Computed values

| crystal | space group | method | remark | result |
|---|---|---|---|---|
| TbMn2Ge2 | I4/mmm, No. 139 | DFT (r2SCAN) | - | 11 component of the elastic stiffness tensor in Voigt notation 156 GPa; 12 component of the elastic stiffness tensor in Voigt notation 49.8 GPa; 13 component of the elastic stiffness tensor in Voigt notation 51.1 GPa; 33 component of the elastic stiffness tensor in Voigt notation 157 GPa; 44 component of the elastic stiffness tensor in Voigt notation 52.1 GPa; 66 component of the elastic stiffness tensor in Voigt notation 52.0 GPa |
| La2RhGe | Amm2 | DFT (r2SCAN) | - | 11 component of the elastic stiffness tensor in Voigt notation 89.4 GPa; 12 component of the elastic stiffness tensor in Voigt notation 48.1 GPa; 13 component of the elastic stiffness tensor in Voigt notation 53.7 GPa; 22 component of the elastic stiffness tensor in Voigt notation 102 GPa; 23 component of the elastic stiffness tensor in Voigt notation 70.4 GPa; 33 component of the elastic stiffness tensor in Voigt notation 71.7 GPa |
| Y3MgRu2 | P4/mmm, No. 123 | DFT (r2SCAN) | - | 11 component of the elastic stiffness tensor in Voigt notation 154 GPa; 12 component of the elastic stiffness tensor in Voigt notation 43.3 GPa; 13 component of the elastic stiffness tensor in Voigt notation 43.6 GPa; 33 component of the elastic stiffness tensor in Voigt notation 77.8 GPa; 44 component of the elastic stiffness tensor in Voigt notation 35.2 GPa; 66 component of the elastic stiffness tensor in Voigt notation 24.6 GPa |
| SiTeSe | C2/m | r2SCAN+rVV10 | elastically unstable | 11 component of the elastic stiffness tensor in Voigt notation 29.6 GPa; 12 component of the elastic stiffness tensor in Voigt notation 5.2 GPa; 13 component of the elastic stiffness tensor in Voigt notation 9.1 GPa; 22 component of the elastic stiffness tensor in Voigt notation 120 GPa; 23 component of the elastic stiffness tensor in Voigt notation 10.4 GPa; 33 component of the elastic stiffness tensor in Voigt notation 30.4 GPa |
| C20H14F4I2N4O2 | P-1, No. 2 | r2SCAN+rVV10 | - | 24 component of the elastic stiffness tensor in Voigt notation -1.4 GPa; 25 component of the elastic stiffness tensor in Voigt notation 0.6 GPa; 26 component of the elastic stiffness tensor in Voigt notation -0.2 GPa; 34 component of the elastic stiffness tensor in Voigt notation -4.8 GPa; 35 component of the elastic stiffness tensor in Voigt notation -14.1 GPa; 36 component of the elastic stiffness tensor in Voigt notation 4.8 GPa |
| Cd4AsTe2I | I-42m, No. 121 | r2SCAN+rVV10 | - | 11 component of the elastic stiffness tensor in Voigt notation 46.9 GPa; 12 component of the elastic stiffness tensor in Voigt notation 34.5 GPa; 13 component of the elastic stiffness tensor in Voigt notation 34.5 GPa; 33 component of the elastic stiffness tensor in Voigt notation 50.8 GPa; 44 component of the elastic stiffness tensor in Voigt notation 16.8 GPa; 66 component of the elastic stiffness tensor in Voigt notation 17.1 GPa |
| Fe2Ni9Zn | P4/mmm, No. 123 | DFT (r2SCAN) | - | 11 component of the elastic stiffness tensor in Voigt notation 283 GPa; 12 component of the elastic stiffness tensor in Voigt notation 162 GPa; 13 component of the elastic stiffness tensor in Voigt notation 166 GPa; 33 component of the elastic stiffness tensor in Voigt notation 280 GPa; 44 component of the elastic stiffness tensor in Voigt notation 142 GPa; 66 component of the elastic stiffness tensor in Voigt notation 143 GPa |
| LaAlSe3 | C2/m, No. 12 | r2SCAN+rVV10 | - | 11 component of the elastic stiffness tensor in Voigt notation 84.0 GPa; 12 component of the elastic stiffness tensor in Voigt notation 38.4 GPa; 13 component of the elastic stiffness tensor in Voigt notation 43.2 GPa; 22 component of the elastic stiffness tensor in Voigt notation 102 GPa; 23 component of the elastic stiffness tensor in Voigt notation 47.2 GPa; 33 component of the elastic stiffness tensor in Voigt notation 79.2 GPa |
| ScTi3Co4 | P4/mmm, No. 123 | DFT (r2SCAN) | - | 11 component of the elastic stiffness tensor in Voigt notation 258 GPa; 12 component of the elastic stiffness tensor in Voigt notation 91.5 GPa; 13 component of the elastic stiffness tensor in Voigt notation 87.3 GPa; 33 component of the elastic stiffness tensor in Voigt notation 259 GPa; 44 component of the elastic stiffness tensor in Voigt notation 82.6 GPa; 66 component of the elastic stiffness tensor in Voigt notation 87.6 GPa |
| Ba2SbO4 | I4/mmm, No. 139 | DFT (r2SCAN) | - | 11 component of the elastic stiffness tensor in Voigt notation 185 GPa; 12 component of the elastic stiffness tensor in Voigt notation 55.2 GPa; 13 component of the elastic stiffness tensor in Voigt notation 70.8 GPa; 33 component of the elastic stiffness tensor in Voigt notation 187 GPa; 44 component of the elastic stiffness tensor in Voigt notation 43.6 GPa; 66 component of the elastic stiffness tensor in Voigt notation 47.3 GPa |
| La4Pt2Ag5 | P2/m, No. 10 | DFT (r2SCAN) | - | 46 component of the elastic stiffness tensor in Voigt notation 2.1 GPa |
| Pt6AuZn5 | Immm | DFT (r2SCAN) | - | 44 component of the elastic stiffness tensor in Voigt notation 77.1 GPa; 55 component of the elastic stiffness tensor in Voigt notation 94.4 GPa; 66 component of the elastic stiffness tensor in Voigt notation 80.8 GPa |
| C8H8FNO | Cc, No. 9 | r2SCAN+rVV10 | - | 44 component of the elastic stiffness tensor in Voigt notation 3.0 GPa; 55 component of the elastic stiffness tensor in Voigt notation 2.0 GPa; 66 component of the elastic stiffness tensor in Voigt notation 12.9 GPa; 15 component of the elastic stiffness tensor in Voigt notation -0.6 GPa; 25 component of the elastic stiffness tensor in Voigt notation -0.3 GPa; 35 component of the elastic stiffness tensor in Voigt notation -3.6 GPa |
| Y6GeAs2Te3 | C2/m | r2SCAN+rVV10 | - | 46 component of the elastic stiffness tensor in Voigt notation 20.5 GPa |
| LaRuRh2B | P4/mmm, No. 123 | DFT (r2SCAN) | - | 11 component of the elastic stiffness tensor in Voigt notation 328 GPa; 12 component of the elastic stiffness tensor in Voigt notation 100 GPa; 13 component of the elastic stiffness tensor in Voigt notation 108 GPa; 33 component of the elastic stiffness tensor in Voigt notation 334 GPa; 44 component of the elastic stiffness tensor in Voigt notation 72.7 GPa; 66 component of the elastic stiffness tensor in Voigt notation 49.3 GPa |
| pyrite-type MnS2 | - | DFT (r2SCAN) | - | 11 component of the elastic stiffness tensor in Voigt notation 122 GPa; 12 component of the elastic stiffness tensor in Voigt notation 38.0 GPa; 44 component of the elastic stiffness tensor in Voigt notation 37.6 GPa |